Crystal; Space group; System; Theory; Ratio of the maximum n-type power factor along the best axis to the worst-axis power factor at the same carrier concentration and 300 K; Complexity factor N_v*K* at a hole doping level of 10²⁰ cm⁻³ and T = 300 K; p-type PF_best/PF_worst at room temperature and the optimal doping for the best axis; two-signed thermopower at room temperature [uV/K]
ordered In₀.₅Ga₀.₅N; No. 115; temperature: 300, doping: 20; DFT (r2SCAN); 57.2; 1.1; 33.5; -215